DFT results

| compound | space group | case | theory | remark | result |
|---|---|---|---|---|---|
| Al2CuNi(110) surface | P4/mmm, No. 123 | slab thickness = 8.2 Å | DFT-PBEsol | - | theoretical band gap 0.00 eV |
| Hf3B2Bi | P63/mmc | neutral Bi vacancy, 36-atom cell | DFT-HSE06 | - | density of states within about 0.4 eV of the Fermi level 0.285 states/eV per atom |
| MoRuGe4 | P21/m | (100) surface, 18.9 Å film | DFT-PBEsol | - | work function 4.61 eV |
| Mg3Y2Cu | R-3m | Sc substituting for Y, 1 in 8 | DFT-r2SCAN | - | substitution energy 0.26 eV |
| Ba2YB2O6Cl | P21/m | neutral Ba vacancy (11-fold site), 48-atom cell | DFT-r2SCAN | - | theoretical widest gap near the Fermi level 4.669 eV; theoretical gap between filled and empty levels 0.000 eV |
| Ca2CuMg2 | - | film, in (11-20) orientation,, approximately 8 Å thick, indexed in the unit cell of the ordered structure | MS-PBEl | - | work function 3.23 eV |
| Hf2WIrO8 | Cmm2 | - | DFT (LDA) | - | theoretical band gap 0.00 eV |
| Cd2Zn2SSe3 | Amm2 | - | DFT-r2SCAN | - | lattice constant a 4.087 Å; lattice constant b 8.225 Å; lattice constant c 11.79 Å |
| Cd2MgSeTe2 | P1, No. 1 | - | DFT-HSE06 | - | theoretical widest gap near the Fermi level 1.865 eV; theoretical gap between filled and empty levels 1.865 eV |
| HfSSe | C2/m | sheet, 3 layers | DFT-r2SCAN | - | mean electron effective mass 0.38 electron masses |
| beta-SiZr(100) surface | Cmcm, No. 63 | slab thickness = 5.6 Å | HISS | - | work function 3.93 eV |
| Nb3C | Pmmn | - | DFT-r2SCAN | - | density of states within about 0.4 eV of the Fermi level 0.508 states/eV per atom |
| Al2AsGaSb2(010) surface | Cm, No. 8 | slab thickness = 4.2 Å | HSEsol | - | electron affinity 3.56 eV |
| Ta2Nb5Rh | I4/mmm | neutral Ta vacancy, 32-atom cell | DFT-r2SCAN | - | mean outward shift of the defect site's first shell of neighbours -0.039 Å; largest shift of a host atom 0.075 Å |
| FeCo4Ge | - | (100) film, about 15 Å thick (on the ordered crystal's own axes), with Ir for the outermost Co | HISS | doubtful: the cells may be in different spin or electronic states, so their differences needn't come from the stated change | work function 5.11 eV |
| HfMg4Sc6Zr | I4/mmm, No. 139 | - | DFT-r2SCAN | - | transverse speed of sound in a polycrystal 3.096 km/s; elastic Debye temperature 356.7 K |
| FeNi6Rh | P-6m2, No. 187 | neutral Ni monovacancy (site 1 of 2), 24-atom supercell, referenced to the pure elements | DFT-HSE06 | doubtful: it includes the strain energy of another functional's geometry | formation energy 1.22 eV |
| MgO8Pt3 | R-3m, No. 166 | freestanding sheet, layer number N = 1 | DFT (LDA) | - | formation energy -1.00 eV per atom |
| La3O6Y | R-3, No. 148 | substitutional N on the O site (site 1 of 2), 1 out of 24 | DFT-HSE06 | - | lattice constant a 10.12 Å; lattice constant c 11.80 Å; mean distance from the doped site to its 4 nearest neighbours 2.441 Å; change in volume per atom 0.402 % |
| Nb4VC5 | C2/m | (110) surface, 11.8 Å film | HSEsol | - | work function 3.59 eV |
| CrW5(110) surface | C2/m, No. 12 | slab thickness = 8.9 Å | DFT-r2SCAN | - | mean distance to the nearest neighbour 2.558 Å; distance between the film's outermost nuclei 7.558 Å; shortest distance between two atoms 2.439 Å |
| Mo3Ti4(010) surface | Cm, No. 8 | slab thickness = 6.3 Å | DFT-HSE06 | - | work function 3.52 eV |
| AcAt3(0001) surface | P63/m, No. 176 | slab thickness = 4.9 Å | sX-LDA | doubtful: it includes the strain energy of another functional's geometry | surface energy 0.19 J/m² |
| AuPd2Pt | C2/m, No. 12 | - | DFT-r2SCAN | - | lattice constant a 4.845 Å; lattice constant b 2.797 Å; lattice constant c 9.350 Å; density 16.09 g/cm³; mean distance to the nearest neighbour 2.784 Å; β of the conventional cell 99.92 ° |